Simulation summary

1. the reaction CH3CH2I* → C2H5* + I* on Mo(110) precovered with 3.6 PF3 per nm², 1.12 nm² cell: RPBE//rev-vdW-DF2 (remark: not checked against measurements) ΔE_rxn (species adsorbed separately) -1.84 eV
2. the reaction CH* → C* + H* on Al-terminated Ni2Al3(10-11): RPBE//rev-vdW-DF2 (remark: not checked against measurements) ΔE_rxn (species adsorbed separately) 0.61 eV
3. CH3CH(CH3)NCH* → CH3C(CH3)NCH* + H* on the Al-terminated NiAl(100) surface: RPBE//rev-vdW-DF2 (remark: not checked against measurements) ΔE_rxn (species adsorbed separately) 0.40 eV
4. surface reaction CH3CHCH2N(CH3)CH3* → CH3CHCHN(CH3)CH3* + H* over θ-CuAl2(101) (Al/Cu termination): r2SCAN+rVV10//rev-vdW-DF2 (remark: not checked against measurements) ΔE_rxn (species adsorbed separately) 0.37 eV
5. (101) face of α-cristobalite (SiO2) bearing 4.9 single silanols (≡Si–OH) per square nanometre, reaction Zn-O-H* + TiCl4 → Zn-O-TiCl3* + HCl (next cycle's ligand exchange; following O-H* + ZnMe2 → O-ZnMe* + CH4 and then O-ZnMe* + H2O → O-Zn(OH)* + CH4; the grafted Zn is bonded to one O and one OH of the surface), lateral cell size 1.63 nm²: RPBE//r2SCAN+rVV10 (remark: not checked against measurements; other bonds change too) net energy change from isolated reactants to isolated products -0.09 eV, energy of reaction with all products still adsorbed, relative to the isolated reactants 0.19 eV, energy of desorption of the volatile reaction product -0.29 eV
6. reaction SiH4* + Cl* → SiH3* + HCl* on Si-terminated PtSi(011) (axes b < a < c) precovered with 6.3 Cl per nm², lateral cell area: 1.58 nm²: r2SCAN+rVV10//rev-vdW-DF2 (remark: not checked against measurements; the layer rearranges into a higher form than its reference, and a lower one may exist; the surface itself rearranges) ΔE_rxn (species adsorbed separately) -0.14 eV
7. β-Si3N4(0001) surface with 6.0 NH2/nm² and 6.0 NH/nm², reaction N-H* + N-AlMe(OiPr)* → (N)2Al(OiPr)* + CH4 (later ligand exchange; following N-H* + AlMe2(OiPr) → N-AlMe(OiPr)* + CH4; the grafted Al is bonded to one N and two NH2 of the surface), lateral cell size 1.50 nm²: rev-vdW-DF2//r2SCAN+rVV10 (remark: not checked against measurements) energy of reaction to the separated products at the best site found -0.50 eV
8. hydroxylated wurtzite ZnO(0001) surface with a bridging OH density of 5.6 nm⁻², reaction O-H* + O-InMe2* → (O)2InMe* + CH4 (later ligand exchange; following O-H* + InMe3 → O-InMe2* + CH4; the grafted In is bonded to one O and one OH of the surface), lateral cell area of 1.08 nm²: rev-vdW-DF2//r2SCAN+rVV10 (remark: not checked against measurements; may be largely strain; the polar slab has an unscreened field) ΔE_rxn (separated products) 0.37 eV, pre-desorption reaction energy (to adsorbed products) 0.20 eV, desorption energy of the volatile product 0.17 eV
9. SiBr2I2* dissociation to SiBr2I* + I* over Si-terminated TiSi(210) (lattice constants b < c < a): RPBE//rev-vdW-DF2 (remark: not checked against measurements; an adsorbate has partly split) ΔE_rxn (species adsorbed separately) -0.83 eV
10. C2* → 2 C* on the Si/Ti-terminated Ti5Si3(0001) surface: RPBE//rev-vdW-DF2 (remark: not checked against measurements; the program warned about an electronic state; an adsorbed atom has sunk below the surface) ΔE_rxn (species adsorbed separately) -3.43 eV
11. CC(O)CHC(C)O* → CCCHC(C)O* + O* on Al/Cu-terminated η2-CuAl(001) (axes b < c < a): RPBE//rev-vdW-DF2 (remark: not checked against measurements; the surface itself rearranges) ΔE_rxn (species adsorbed separately) -0.94 eV
12. loss of one O atom from adsorbed CH2C(O)CHC(CH)O to the Al/Ru-terminated RuAl(110) surface, leaving CH2CCHC(CH)O* and O*: rev-vdW-DF2 (remark: not checked against measurements) ΔE_rxn (species adsorbed separately) -0.40 eV
13. reaction Cu(P(CH3)3)(Cp)* + H* → Cu(P(CH3)3)* + CpH* on Cu(111): RPBE//rev-vdW-DF2 (remark: this method puts whole depositions too far uphill) ΔE_rxn (species adsorbed separately) -0.10 eV
14. H/Si(110) at a coverage of one H on every top-layer Si atom, etch step (*Si)(*SiH)SiF2 + HF(g) + HF(g) → (*Si)SiF3 + *SiH2 + HF(g) (HF breaking the Si-Si chain bond, with a second HF as the proton's relay; once the site has reacted with 1 HF), 1.25 nm² slab model: HSE06-D3(BJ)//r2SCAN+rVV10 (remark: not checked against measurements; other bonds change too) net energy change from isolated reactants to isolated products -0.55 eV, reaction energy ΔE_r (free reactants to adsorbed products, desorption excluded) -0.82 eV, E_des of the gaseous product 0.26 eV
15. the reaction CH2CH(CH2)O* + O* → CH2CH(CH)O* + OH* on Ir(100): RPBE//rev-vdW-DF2 (remark: not checked against measurements) ΔE_rxn (species adsorbed separately) -0.06 eV
16. the reaction cyclo[C(C(CH2)(CH3))CHCHC(CH3)(O)CHCH]* + O* → cyclo[C(C(CH)(CH3))CHCHC(CH3)(O)CHCH]* + OH* on Ru(10-11): RPBE//rev-vdW-DF2 (remark: not checked against measurements) ΔE_rxn (species adsorbed separately) 0.45 eV
17. the reaction cyclo[C(CH2CH3)CH(O)CHCHCH]* + O* → cyclo[C(CHCH3)CH(O)CHCHCH]* + OH* on Rh(100): r2SCAN+rVV10//rev-vdW-DF2 (remark: not checked against measurements) ΔE_rxn (species adsorbed separately) -0.16 eV
18. reaction AlCpCl2* → AlCl2* + (Cp)* on Al-terminated D023-ZrAl3(110): RPBE//rev-vdW-DF2 (remark: this method puts whole depositions too far uphill) ΔE_rxn (species adsorbed separately) -0.06 eV
19. the reaction Mo(CH3C(CH2)(CH3)N)((CH3)3CN)* → Mo((CH3)3CN)* + CH3C(CH2)(CH3)N* on Mo/Si-terminated tetragonal MoSi2(110): optB88-vdW//rev-vdW-DF2 (remark: this method puts whole depositions too far uphill) ΔE_rxn (species adsorbed separately) 0.76 eV
20. SiH2I2* → SiH2I* + I* on the Si-terminated Mo5Si3(110) surface: r2SCAN+rVV10//rev-vdW-DF2 (remark: not checked against measurements) ΔE_rxn (species adsorbed separately) -0.95 eV
21. reaction SiHCl3* → SiHCl2* + Cl* on Si-terminated IrSi(011) (axes b < a < c) precovered with 2.5 CH2CHCH2 per nm², lateral cell area: 1.57 nm²: optB88-vdW//rev-vdW-DF2 (remark: not checked against measurements) ΔE_rxn (species adsorbed separately) -0.99 eV
22. LaF3(0001), ligand transfer F* + Al(CH3)3 → CH3* + AlF(CH3)2, which hands CH3 to a top La atom (originally bonded to 9 F; already with 2 CH3 in place of as many F), 1.33 nm² cell: r2SCAN+rVV10 (remark: not checked against measurements; the ligand ends on another atom) energy of reaction between the separated reactants and the separated products 0.86 eV, energy to desorb the gaseous product 1.18 eV
23. reaction Co(iPr-dad)2* → Co(CH3CH(CH3)NCHCNCH(CH3)CH3)(iPr-dad)* + H* on Co/Si-terminated CoSi2(110), iPr-dad: 1,4-diisopropyl-1,4-diazabutadiene: optB88-vdW//rev-vdW-DF2 (remark: this method puts whole depositions too far uphill) ΔE_rxn (species adsorbed separately) -1.77 eV
24. dimerized Si0.5Ge0.5(100)-(2×1) with all dimer atoms singly capped by hydrogen, etch step (*GeH)(*Si)2SiH + Cl2(g) → (*Si)2SiHCl + *GeHCl (Cl2 breaking the Si-Ge dimer bond), Si site with initial bond lengths Si–H 1.49 Å, Si–Si 2.35 and 2.36 Å, Si–Ge 2.46 Å, cleavage of the 2.46 Å bond, 1.22 nm² surface cell: r2SCAN+rVV10 (remark: not checked against measurements; one random arrangement of the alloy; the molecule's second half may instead land elsewhere or escape) relative energy of the product (separated reactants = 0) -3.25 eV